rhodium(III) oxide (0001) [#167] (4.7 Å film) was studied in revTPSS, where its calculated E$_{gap}$ equals 0.00 eV. In experiments on bulk Rh2O3 (I, R-3c), the band gap is 1.4 eV.
A (001)-oriented surface of HfZr$_{2}$N$_{3}$ (hafnium zirconium nitride) [#139] (20.4 Å film) was studied in DFT (PBEsol), where its calculated E$_{gap}$ equals 0.00 eV.
Cd2MgZnS2Se2 [Fmm2] was studied in DFT (PBE), where its calculated E$_{gap}$ equals 1.26 eV.
Within DFT (PBEsol), a thin (10$\bar{1}$0)-oriented layer of intermetallic Pt$_{2}$Al$_{3}$ (about 11 Å thick) is found to have a calculated E$_{gap}$ of 0.00 eV.
The (11-20) surface of PdNi [P-6m2] (9.3 Å film) was studied in DFT (PBEsol), where its calculated E$_{gap}$ equals 0.00 eV.
Within DFT (PBE), the (010) surface of IrCoSi2 [Pmc21] (18.6 Å film) is found to have a calculated E$_{gap}$ of 0.00 eV.
Within r²SCAN+D4, zinc-blende InSb [F-43m] (remark: doubtful: so small a gap may close between the k-points) is found to have a calculated E$_{gap}$ of 0.10 eV. As measured, it has a band gap of 0.17 eV (sphalerite, 300 K, direct).
Within DFT (PBE), a (010)-oriented surface of Y$_{2}$ScInN$_{4}$ (yttrium scandium indium nitride) [#8] (8.4 Å film) is found to have a calculated E$_{gap}$ of 0.80 eV.